DFT results

Within r2SCAN+rVV10, K2MgSiTe2Se2 (110) in No. 113 (remark: about 2.2 eV more on a face of like energy) is found to have a semilocal ionisation energy of 3.42 eV and a semilocal electron affinity of 1.33 eV.

Within r2SCAN, the (211) surface of Zr3Al in Pm-3m is found to have a surface energy of 1.9 J/m².

Within r2SCAN, Ca4SnSe4S (101) in No. 12 is found to have a surface energy of 0.4 J/m².

Within r2SCAN+rVV10, GeSi11C12 in No. 156 is found to have a density of 3.49 g/cm³, an energy above competing phases of 31 meV/atom and a cohesive energy of 6.50 eV/atom.

Within HSE06, TlSc3O5 in No. 62 is found to have a magnetic moment of 0.0 μB per atom.

Within r2SCAN, Ba3Bi2O8 in R-3m is found to have a density of 6.59 g/cm³, an energy above competing phases of 99 meV/atom and a cohesive energy of 4.49 eV/atom.

Within r2SCAN, the (100) surface of AlAs in P42/mnm is found to have a surface energy of 0.6 J/m².

BaCaAl4Si4O16 in No. 147 was studied in r2SCAN+rVV10, where its bulk modulus equals 101 GPa.